compound & symmetry & system & method & volume [Å³/atom] \\
\hline
Au$_{3}$Ag & Pmm2 & P = 1.5 GPa & vdW-DF-cx & 16.9 \\